- monoclinic InCu7O4 (C2/m), -1% isotropic strain within the (100) plane: DFT-PBEsol cell length a 6.428 Å, b-axis lattice constant 5.860 Å, unit cell dimension c 9.032 Å, mass density 6.205 g/cm^3, mean NN distance 1.880 Å, shortest O–neighbor distance in the first coordination shell 1.819 Å